Simulation summary

RPBE//rev-vdW-DF2 predicts that AlClI* → AlCl* + I* on the Al-terminated Ni2Al3(10-11) surface has a forward activation barrier from the adsorbed reactant of 0.16 eV.
rev-vdW-DF2 predicts that the reaction AlBr2Cl* → AlBr2* + Cl* on Al-terminated D023-ZrAl3(110) (remark: this method missed its lab check) has a forward activation barrier from the adsorbed reactant of 0.10 eV and an E_TS − E(gas-phase reactant) of -2.23 eV.
optB88-vdW//rev-vdW-DF2 predicts that the reaction H2* → 2 H* on Mo(110) precovered with 1.7 PhMe per nm² (periodic surface cell of 1.75 square nanometres) (remark: the same calculation in rev-vdW-DF2 missed its lab check on clean surfaces' barriers; the search may have missed a lower arrangement of the layer) has a forward activation barrier from the adsorbed reactant of 0.04 eV, a reverse reaction barrier with respect to separately adsorbed products of 1.11 eV and an E_TS − E(gas-phase reactant) of -0.26 eV.
optB88-vdW//rev-vdW-DF2 gives CHC* → C2* + H* on the Mo/Si-terminated (110) surface of tetragonal MoSi2 (remark: the same calculation in rev-vdW-DF2 missed its lab check) a forward activation barrier from the adsorbed reactant of 1.06 eV.